Compound; Symmetry; Functional; CBM effective mass [m0]
triclinic C12H14N2O4SZn; #2; r2SCAN+rVV10; 4.50
triclinic V4PbBa3O14; #2; r²SCAN; 11.00
tetragonal BeLi2GeSe4; #82; r²SCAN; 0.79
trigonal PaLiNaBr6; #163; r2SCAN+rVV10; 42.00
monoclinic MnAg2F6; #12; r2SCAN+U; 2.40
triclinic Ag2CuN4O12; #2; r²SCAN; 42.00
rhombohedral strontium nitride hydride (Sr2NH); #166; r²SCAN; 0.72
orthorhombic ScNaCs2P2; #72; r2SCAN+rVV10; 0.54
tetragonal Ce2O2IBr; #99; r2SCAN+U; 2.80
triclinic PdTlLi2Br6; #2; r2SCAN+rVV10; 1.60
tetragonal YCsSe4; #125; r2SCAN+rVV10; 0.51
monoclinic Pd2GeO6; #12; r2SCAN+rVV10; 1.10